## AlMo, thin (100)-oriented layer, ca. 8 Å thick, outermost aluminum exchanged for platinum
HSE06 results
calculated band gap: 0.00 eV

## Zn3Hg2S3Se2 (space group R3m), Br_Se center (site 1 of 2), substituted fraction x = 1/8
BEEF-vdW results
remark: doubtful: it includes the strain energy of another functional's geometry
substitution energy: -0.07 eV

## Mg4Pt2PdAg (space group R-3m), (11-20) surface, 11.2 Å film
r2SCAN results
density of states within about 0.2 eV of the Fermi level: 0.347 states/eV per atom

## AuNiMn4N2 (space group P-6m2), (11-20)-oriented surface, 4.2 Å thick layer
r2SCAN results
remark: doubtful
work function: 3.81 eV

## Rb3PdF5 (space group P4/mbm), O substituting for F (next to 4 Rb), 1 in 20
r2SCAN results
substitution energy: 4.62 eV

## Al6Rh2NiCo2Ru (space group Pmm2)
PBEsol results
density of states within about 0.4 eV of the Fermi level: 0.358 states/eV per atom
shear modulus (Hill average): 111.3 GPa
Young's modulus (Hill average): 281.6 GPa
highest zone-centre vibration of the computed cell: 444.7 cm⁻¹
energy of mixing from RuCo2Ni3Al6 and RuCo2Rh3Al6 in the Pmm2 structure: 7.113 meV/atom
Poisson's ratio (Hill average): 0.265

## Mg3CaBa2 (space group P4/mmm), B_i^{0} center, 24-site supercell
PBEsol+D3(BJ) results
density of states within about 0.4 eV of the Fermi level: 0.921 states/eV per atom

## Na2ThAg2Se4 (space group C2/m)
HSE06 results
calculated smallest direct gap: 2.012 eV